Computed values

crystal, system, method, remark, result
fluorinated m-HfO2(-111) (18.3 F/nm²) with adsorbed HfI4, "coverage 0.76 per nm², intact", r²SCAN+rVV10, "the surface is metastable, as it has a lower form; at best metastable, as a reacted form is lower in r2SCAN+rVV10; a bond of the surface opens", closest bonding distance of adsorbate I to surface Hf 2.96 Å; closest bonding distance of adsorbate Hf to surface F 2.18 Å; maximum change in Hf–I bond length upon adsorption 0.400 Å
amorphous Ga-Zn oxide (Ga:Zn = 1:5), "O atom (bonded to 1 Ga and 3 Zn; 2.97 Å from the defect) at an O vacancy (charge 0; the missing O was bonded to 4 Zn; nearest metals Zn at 1.5 Å, Zn at 1.7 Å, Zn at 2.0 Å, Zn at 2.1 Å and Zn at 2.8 Å)", r2SCAN meta-GGA, "such values missed their lab check; a learned potential made the glass; the sign means little, as η is near 1", ¹⁷O quadrupolar coupling constant C_Q 3.02 MHz; EFG asymmetry parameter η 0.99
"Ti-N scission by HBr at an oxidized Ti nitride surface (aqueous, cluster model Ti(OH)3-NHTi(OH)3)", "3 further explicit waters, etchant at 1 mol/L, its parts already together, a path on which the metal first binds the new group", PBE0-D3(BJ)/SMD//B3LYP-D4, "this method missed its lab check; the change with temperature is unreliable; the metal has fewer neighbors than in many solids, so may react far more easily than its film; the metal may hold too few waters; ωB97M-V's barriers on metals are below measured ones; forms with a further bridge, which can be much lower, were left out", log10 of the per-bond transition state theory rate in s⁻¹ at 80 °C with 1 M preformed etchant complex 7.5
NbCl3(ads) on NbSi2(10-12) with Si termination, -, rev-vdW-DF2, the surface itself rearranges, ΔZPVE on adsorption 0.04 eV; q_ads (Bader) -0.35 e; work function change upon adsorption at one adsorbate per 1.53 nm² 0.34 eV; highest harmonic wavenumber of the adsorbate 347 1/cm